{"formula": "silanol-terminated SiO2(101) in the α-cristobalite structure, α_OH = 4.9 OH/nm² (single silanols only)", "case": "reaction O-ZnMe* + H → O-Zn(CH2)* + H2 (hydrogen abstraction by a radical; following O-H* + ZnMe2 → O-ZnMe* + CH4; the grafted Zn is bonded to one O of the surface), 1.63 nm² cell", "xc": "r2SCAN+rVV10", "H-H distance at the transition state (a bond that the reaction forms) [Å]": 0.92, "C-H distance at the transition state (a bond that the reaction breaks) [Å]": 1.37, "lower bound on the transition state's imaginary frequency [cm-1]": 967}